With r2SCAN, we obtain for LaHTe (P$\bar{6}$m2) a magnetic moment of 0.00 μB per atom.